Formula  Space group  System  Method  Remark  Result
NbP  P-6m2  -  SCAN  -  density of states within about 0.2 eV of the Fermi level 0.220 states/eV per atom; mean Fermi velocity 3.475 10⁵ m/s
Mn3Fe3Ni2  P4mm, no. 99  -  PBEsol  doubtful  density of states within about 0.2 eV of the Fermi level 1.227 states/eV per atom; spin polarisation near the Fermi level 7.22 %; largest spin moment on one atom 1.828 μB
NbTaC2  R3m, no. 160  -  PBE  -  density of states within about 0.2 eV of the Fermi level 0.438 states/eV per atom; mean Fermi velocity 5.213 10⁵ m/s
NbMo2S4TeSe  -  sheet  PBEsol  -  density of states within about 0.2 eV of the Fermi level 0.396 states/eV per atom
Ge  P63/mmc  -  PBE  -  density of states within about 0.2 eV of the Fermi level 0.468 states/eV per atom
CoCu  P-6m2, no. 187  (11-20) in-plane biaxial strain of -0.8%  WC  -  density of states within about 0.2 eV of the Fermi level 0.919 states/eV per atom; mean Fermi velocity 3.445 10⁵ m/s; spin polarisation near the Fermi level -64.14 %; largest spin moment on one atom 1.625 μB
Co3PtSi4  R3, no. 146  -  LDA  -  density of states within about 0.2 eV of the Fermi level 0.425 states/eV per atom
TaAl  Cmmm, no. 65  at the lattice parameters of WAl  PBE  -  density of states within about 0.2 eV of the Fermi level 0.444 states/eV per atom; mean Fermi velocity 5.881 10⁵ m/s
Fe2Ni3  R-3m, no. 166  (0001)-plane biaxial strain: +1.5%, cell clamped out of plane  PBE  -  density of states within about 0.2 eV of the Fermi level 1.139 states/eV per atom; spin polarisation near the Fermi level -69.89 %; largest spin moment on one atom 2.566 μB
HfNbO4  P-4m2, no. 115  -  BLYP  -  density of states within about 0.2 eV of the Fermi level 0.691 states/eV per atom
β-WB  Cmcm  at 5 GPa  MS2  -  density of states within about 0.2 eV of the Fermi level 0.389 states/eV per atom; mean Fermi velocity 6.818 10⁵ m/s
MnFeNi6  P4/mmm  +1.6% uniaxial strain along [001]  WC  -  density of states within about 0.2 eV of the Fermi level 0.757 states/eV per atom; spin polarisation near the Fermi level -36.70 %; largest spin moment on one atom 3.295 μB